DFT results

When a (211) slab of In4Te in I4/m is calculated with r2SCAN+rVV10 (remark: perhaps lowered by a distortion), the specific surface energy is 0.32 J/m^2. When Ba2HfS4 in I4/mmm is calculated with r2SCAN+rVV10, the bulk modulus K is 64 GPa. We ran HSE06, on the structure from r2SCAN on hexagonal GdInO3 and found that its ε∞ (HSE06) is 3.91. When a (11-23) slab of In6Ti2O13 in R-3 is calculated with r²SCAN, the specific surface energy is 0.84 J/m^2.